Calculated properties

Crystal	Symmetry	Functional	Remark	Enthalpy of formation [eV/atom]
Zn3S2Se	P3m1, trigonal	r2SCAN	-	-0.93
Al2V3Ti3C4	P-3m1, trigonal	r2SCAN	-	-0.79
CsFeBr4	P4/mmm	r2SCAN	-	-1.21
ordered Ge0.5Si0.5C	P3m1, trigonal	r2SCAN	-	0.63
ordered WVSe0.5Te3.5	Pm, monoclinic	optB88-vdW	-	-0.18
Nb2VN3	P-62m, hexagonal	PET-OMAD-S (machine-learned potential)	-	-1.28
InScO2Se	P2/m, monoclinic	PBEsol	-	-1.73
Cs4AgInH8	Cmmm	WC	-	-0.10
MgBeS4	P21/c	PBE	-	-0.64
ordered CdS0.5Se0.5	P3m1, trigonal	PBEsol+D3	-	-0.61
hP12-WB2	P63/mmc, hexagonal	r2SCAN	-	-0.32
BiIn	F-43m, cubic	PW91	doubtful: it includes the strain energy of another functional's geometry	0.00